ordered In0.5Ga0.5N (#156), neutral nitrogen vacancy (next to 1 Ga and 3 In), supercell size: 36 atoms, reference: pure elements
functional: DFT (PBEsol)
formation energy: 1.52 eV

CdZnO2 (P3m1), neutral Li interstitial, 36-atom cell, from the pure elements
functional: PBEsol+D3(BJ)
remark: doubtful: it includes the strain energy of another functional's geometry
formation energy: -1.82 eV

WVS4 (#38), neutral sulfur vacancy (next to 3 V), (10-10) biaxial strain ε = -3%, 24-atom cell, relative to the pure elements
functional: SevenNet-0 (machine-learned potential)
remark: doubtful: it includes the strain energy of another functional's geometry
formation energy: 1.33 eV

TaB (#63), neutral boron interstitial, 28-site supercell, μ_Ta at the Ta-rich limit
functional: DFT (PBEsol)
formation energy: 5.79 eV

Hf4Al2CN (#164), neutral hafnium vacancy (next to 3 N), supercell size: 32 atoms, reference: pure elements
functional: DFT (PBEsol)
formation energy: 3.51 eV

kochkarite (PbBi4Te7), neutral lead antisite on the tellurium site (site 4 of 4), supercell size: 36 atoms, reference: pure elements
functional: PBE+D3(BJ)
formation energy: 1.95 eV

GaAl2As3 (#156), neutral arsenic vacancy (next to 1 Al and 3 Ga), supercell size: 24 atoms, reference: pure elements
functional: DFT (PBE)
remark: doubtful: it includes the strain energy of another functional's geometry
formation energy: 2.85 eV

BaSrTi2O6 (#160), neutral oxygen vacancy (5-fold site), supercell size: 40 atoms, reference: pure elements
functional: DFT (PBEsol)
formation energy: 5.30 eV

ordered Hf0.5Zr0.5O2 (#115), neutral zirconium vacancy, supercell size: 24 atoms, reference: pure elements
functional: SevenNet-0 (machine-learned potential)
formation energy: 15.32 eV

SiO2 (#8), neutral oxygen vacancy (site 8 of 14), 36-site supercell, μ_O at the O-rich limit
functional: SevenNet-l3i5+D3(BJ) (machine-learned potential)
formation energy: 5.33 eV

ordered LiCl0.5Br0.5 (#123), neutral interstitial hydrogen, supercell size: 32 atoms, reference: pure elements
functional: PBE+D3(BJ)
remark: doubtful: it includes the strain energy of another functional's geometry
formation energy: 2.44 eV

LaAu2 (Imma), neutral Au vacancy, 24-atom cell, La-rich
functional: PET-OMat-S (machine-learned potential)
formation energy: -0.03 eV

In2Ga3AlN6 (P3m1), neutral Al-on-In antisite (site 1 of 2), 36-atom cell, from the pure elements
functional: MACE-MPA-0 (machine-learned potential)
formation energy: -3.41 eV

TiAl3 (#12), neutral aluminum vacancy (next to 12 Al), 24-site supercell, μ_Ti at the Ti-rich limit
functional: PET-OMat-S (machine-learned potential)
formation energy: 0.54 eV

GaAl5P6 (#1), neutral phosphorus vacancy (site 3 of 6), supercell size: 48 atoms, reference: pure elements
functional: DFT (r2SCAN)
remark: doubtful
formation energy: 4.74 eV

SnSi2Ge3 (#8), neutral silicon antisite on the germanium site (next to 1 Ge, 1 Si and 2 Sn), supercell size: 36 atoms, reference: pure elements
functional: SevenNet-0 (machine-learned potential)
formation energy: 0.13 eV

Ti4PtNi3Si4 (#6), neutral silicon vacancy (site 1 of 4), supercell size: 24 atoms, reference: pure elements
functional: DFT (LDA)
remark: doubtful: it includes the strain energy of another functional's geometry
formation energy: 4.37 eV

Cs2SnBrI5 (#107), neutral cesium vacancy, supercell size: 36 atoms, reference: pure elements
functional: DFT (PBEsol)
formation energy: 4.18 eV

ordered Mg0.5Zn0.5O (#31), neutral zinc antisite on the magnesium site, biaxially strained by +2% in the (001) plane ({0001} in hexagonal notation), cell of 32 atoms, elemental reference states
functional: SevenNet-0 (machine-learned potential)
formation energy: 2.37 eV

HfTe2 (#164), neutral hafnium interstitial, in-plane strain: +1.2% biaxial, plane: (0001), cell size: 27 atoms, μ_Te at the Te-rich limit
functional: DFT (LDA)
remark: doubtful: it includes the strain energy of another functional's geometry
formation energy: 1.57 eV

ScInAl2N4 (P3m1), neutral Sc-on-Al antisite (site 2 of 2), 32-atom cell, from the pure elements
functional: PET-OMat-S (machine-learned potential)
formation energy: -0.73 eV

zinc-blende GaBi (F-43m), neutral Bi interstitial, 32-atom cell, Ga-rich
functional: DFT (PBE)
formation energy: 1.65 eV

Ti3CN2 (#139), neutral carbon vacancy, supercell size: 30 atoms, reference: pure elements
functional: PET-MAD-S 1.6 (machine-learned potential)
formation energy: 1.07 eV

InGa4AlN6 (Cm), neutral N interstitial, 36-atom cell, from the pure elements
functional: DFT (PBEsol)
formation energy: 3.72 eV